Calculated properties

PBEsol gives Al7InN5AsP2 (Pm, monoclinic) (+1% uniaxial strain along [010]) a volume per atom of 14.5 Å³/atom.

r2SCAN+rVV10 gives V4TeSe (Imma) a near-Fermi-level density of states (DOS, window half-width ≈ 0.4 eV) of 0.778 states/eV per atom and an excess enthalpy over a mechanical mixture of P4/nmm V2Se and P4/nmm V2Te of -0.394 meV/atom.

HSE06 predicts that Al2RhNi (P3m1, trigonal) has a theoretical electronic band gap of 0.00 eV.

r2SCAN predicts that Hg2Cd3STe4 (R3m, rhombohedral) has a volume per atom of 33.3 Å³/atom.

r2SCAN predicts that AlGa2In2As5 (Imm2, orthorhombic) has a calculated density of 5.130 g cm⁻³, a mean nearest-neighbour distance of 2.487 Å, an a of 4.128 Å, a length of lattice vector b of 20.71 Å, a cell parameter along the c axis of 5.837 Å and an average distance from the As site to its 4 nearest neighbors of 2.533 Å.

WC predicts that PdCu4Sb (F-43m) has a near-Fermi-level density of states (DOS, window half-width ≈ 0.2 eV) of 0.399 states/eV per atom.

LDA gives ZnHgMgSSe2 (Cc, monoclinic) an electron effective mass m* of 0.10 m0.

HSE03 gives stannite Cu2ZnGeSe4 (I-42m) (on the lattice of Cu2ZnSnSe4) a theoretical electronic band gap of 0.45 eV. When unstrained Cu2ZnGeSe4 (phase not stated) is measured, the band gap is 1.6 eV (direct).